{"formula": "gaseous MoO2Cl(OH)", "case": "name: chloro(hydroxo)dioxomolybdenum", "xc": "binary-encounter-Bethe (BEB) theory on G0W0 levels//ωB97X-D3(BJ)", "remark": "not checked against measurements", "total ionisation cross section σ_ion for 12 eV electrons [Å²]": 6.15e-05, "total ionisation cross section σ_ion for 15 eV electrons [Å²]": 0.939, "total ionisation cross section σ_ion for 20 eV electrons [Å²]": 3.56, "total ionisation cross section σ_ion for 30 eV electrons [Å²]": 7.37, "total ionisation cross section σ_ion for 50 eV electrons [Å²]": 10.9, "total ionisation cross section σ_ion for 70 eV electrons [Å²]": 12.0}